Compound & Method & Remark & Bond dissociation energy at 0 K [eV] \\
\hline
the gas-phase dissociation TiF4(OMe2) → TiF4 + Me2O & r2SCAN-D4//ωB97X-D3(BJ) & not checked against measurements & 0.65 \\